DFT results

compound; space group; system; functional; remark; result
GeNi2O4; I-42m; on the lattice of GeCu2O4; GGA-PBEsol; doubtful; "N(E) within ~0.2 eV of EF 0.648 states/eV per atom; DOS spin polarization near EF -16.77 %"
Al₂InSb₃; I4̄m2; -; DFT-LDA; without LO-TO splitting; top zone-centre optical mode 327 cm⁻¹
Zn₂SeTe; P6̄m2; -; GGA-PBE; -; volume per atom 21.9 Å³ per atom
BaSnTi2O6; P4/mmm; -; GGA-PBEsol; -; "lowest zone-centre optic mode frequency (negative when imaginary) -166.2 cm⁻¹; average ε∞ 7.808"